Simulation summary

| formula | system | theory | remark | thermodynamic threshold (T = 0 K) [eV] |
|---|---|---|---|---|
| gas-phase dissociative ionization e⁻ + TiCl2(NMe2) → TiCl2 + NMe2⁺ + 2 e⁻ | - | CCSD(T)//ωB97X-D3(BJ) | not checked against measurements; a ground state's spin is unsure; the ion is taken intact, though it has a lower isomer | 12.65 |
| the gas-phase dissociative ionization e⁻ + GaMeI2 → GaMeI + I⁺ + 2 e⁻ | - | r2SCAN-D4//ωB97X-D3(BJ) | not checked against measurements | 13.43 |
| gas-phase dissociative electron attachment e⁻ + nOctSH → CH3CH2CH2CH2CH2CH2CH2CHSH + H⁻ | parent molecule: 1-octanethiol | ωB97M-V//ωB97X-D3(BJ) | not checked against measurements | 3.20 |
| the gas-phase ion-pair formation e⁻ + IrCl2Br → IrClBr⁺ + Cl⁻ + e⁻ | - | PBE0-D3(BJ)//ωB97X-D3(BJ) | not checked against measurements; a ground state's spin is unsure | 8.70 |
| gas-phase ion-pair formation e⁻ + AcOnBu → nBu⁺ (rearranged) + OAc⁻ + e⁻ | parent molecule: butyl acetate | B2GP-PLYP-D3(BJ)//ωB97X-D3(BJ) | not checked against measurements | 7.58 |
| Cl⁻ production by DEA to gas-phase HfCl2 with HfCl as the neutral fragment | - | r2SCAN-D4//ωB97X-D3(BJ) | not checked against measurements | 1.83 |
| dissociative electron attachment to gas-phase CF3CH=CHF forming CF3CHCH⁻ + F | parent molecule: (E)-1,3,3,3-tetrafluoropropene | B2GP-PLYP-D3(BJ)//ωB97X-D3(BJ) | not checked against measurements | 3.72 |
| F⁻ production by DEA to gas-phase AuF3 with AuF2 as the neutral fragment | - | r2SCAN-D4//ωB97X-D3(BJ) | not checked against measurements | -1.45 |
| gas-phase negative ion formation via e⁻ + H2SO4 → HOSO3⁻ + H | parent molecule: sulfuric acid | CCSD(T)//ωB97X-D3(BJ) | not checked against measurements | -0.12 |
| gas-phase dissociative ionization e⁻ + SiH3Et → SiH3⁺ + C2H5 + 2 e⁻ | - | CCSD(T)//ωB97X-D3(BJ) | not checked against measurements | 11.66 |
| gas-phase negative ion formation via e⁻ + H2O → OH⁻ + H | - | CCSD(T)//ωB97X-D3(BJ) | not checked against measurements | 3.26 |
| e + CF2BrI → I + CF2Br+ + 2e (dissociative ionization, gas phase) | - | ωB97M-V//ωB97X-D3(BJ) | - | 10.28 |
| H⁻ production by DEA to gas-phase CH2SH with HSCH as the neutral fragment | parent molecule: sulfanylmethyl radical | B2GP-PLYP-D3(BJ)//ωB97X-D3(BJ) | not checked against measurements | 3.25 |
| e + OsOCl4 → O + OsCl4+ + 2e (dissociative ionization, gas phase) | - | ωB97M-V//ωB97X-D3(BJ) | not checked against measurements | 13.59 |
| gas-phase negative ion formation via e⁻ + Si(SiCl3)Cl → Si(SiCl3)⁻ + Cl | - | PBE0-D3(BJ)//ωB97X-D3(BJ) | not checked against measurements | 1.64 |
| F⁻ production by DEA to gas-phase CF3 with CF2 as the neutral fragment | - | B2GP-PLYP-D3(BJ)//ωB97X-D3(BJ) | not checked against measurements | 0.31 |
| gas-phase dissociative electron attachment e⁻ + TaCl5(PMe3) → TaCl5⁻ + PMe3 | - | PBE0-D3(BJ)//ωB97X-D3(BJ) | not checked against measurements | -1.01 |
| gas-phase negative ion formation via e⁻ + GeH2(NH2)2 → GeH(NH2)2⁻ + H | - | ωB97M-V//ωB97X-D3(BJ) | not checked against measurements | 1.97 |
| the gas-phase dissociative electron attachment e⁻ + TeOCl → TeO + Cl⁻ | - | B2GP-PLYP-D3(BJ)//ωB97X-D3(BJ) | not checked against measurements | -1.11 |
| gas-phase dissociative ionization e⁻ + Ru(allyl)Cl(CO)2 → Ru(allyl)Cl(CO) + CO⁺ + 2 e⁻ | - | r2SCAN-D4//ωB97X-D3(BJ) | not checked against measurements | 15.18 |
| gas-phase dissociative electron attachment e⁻ + As(vinyl)2 → As(vinyl)⁻ + C2H3 | - | CCSD(T)//ωB97X-D3(BJ) | not checked against measurements | 1.98 |
| gas-phase electron-impact dissociative ionization CaBr + e⁻ → Ca⁺ + Br + 2e⁻ | - | ωB97M-V//ωB97X-D3(BJ) | not checked against measurements | 9.51 |
| the gas-phase ion-pair formation e⁻ + ZrCpMe2 → ZrCpMe⁺ + CH3⁻ + e⁻ | - | r2SCAN-D4//ωB97X-D3(BJ) | not checked against measurements | 8.67 |
| the gas-phase dissociative electron attachment e⁻ + ZnCpCl → ZnCp + Cl⁻ | - | PBE0-D3(BJ)//ωB97X-D3(BJ) | not checked against measurements | 0.80 |
| gas-phase dissociative electron attachment e⁻ + ZrCpCl → ZrCp⁻ + Cl | - | CCSD(T)//ωB97X-D3(BJ) | not checked against measurements | 4.78 |
| gas-phase dissociative electron attachment e⁻ + ZnMe(OtBu) → ZnMe + OtBu⁻ | - | r2SCAN-D4//ωB97X-D3(BJ) | not checked against measurements | 1.97 |
| Cl⁻ production by DEA to gas-phase AlCl3(PH3) with AlCl2(PH3) as the neutral fragment | - | B2GP-PLYP-D3(BJ)//ωB97X-D3(BJ) | not checked against measurements | 1.67 |
| gas-phase negative ion formation via e⁻ + AlHFCl → AlFCl⁻ + H | - | r2SCAN-D4//ωB97X-D3(BJ) | not checked against measurements | 1.46 |
| e + SbO(OH) → O + Sb(OH)+ + 2e (dissociative ionization, gas phase) | - | B2GP-PLYP-D3(BJ)//ωB97X-D3(BJ) | not checked against measurements | 12.77 |
| the gas-phase dissociative ionization e⁻ + AsH2(NCO) → AsH(NCO) + H⁺ + 2 e⁻ | - | PBE0-D3(BJ)//ωB97X-D3(BJ) | not checked against measurements | 16.46 |
| electron-impact ion-pair formation from gas-phase AlH3(AsH3) producing AlH3⁻ and AsH3⁺ | - | ωB97M-V//ωB97X-D3(BJ) | not checked against measurements | 9.87 |
| gas-phase negative ion formation via e⁻ + ZrCl2I → ZrClI⁻ + Cl | - | r2SCAN-D4//ωB97X-D3(BJ) | not checked against measurements; a ground state's spin is unsure | 3.84 |